DFT results

[r²SCAN+rVV10] (10-14)-oriented NiCl2 surface, top Ni atom (originally bonded to 5 Cl) carrying 2 acnac (the surface has 2 Cl fewer; acnac = 4-iminopent-2-en-2-olate), 1.44 nm² supercell: Bader charge of the Ni atom = 1.19 e, Σq_Bader over the ligands = -0.99 e, outward relaxation of the Ni atom = 0.33 angstrom, shortest Ni–surface bond length = 2.40 angstrom, no. of Ni-surface bonds left = 3
[r²SCAN+rVV10] NiF2(110), top Ni atom (originally bonded to 5 F) carrying 1 NH3, 1.20 nm² cell: Bader charge of the Ni atom = 1.42 e, Σq_Bader over the ligands = 0.17 e, outward relaxation of the Ni atom = 0.11 angstrom, shortest Ni–surface bond length = 2.01 angstrom, no. of Ni-surface bonds left = 5